{"formula": "Na2SiO3", "sg": "Cmc21", "xc": "diffusion Monte Carlo on cohesion (with LDA's fixed nodes, against r²SCAN)", "diffusion Monte Carlo correction to the cohesive energy [eV/atom]": 0.04}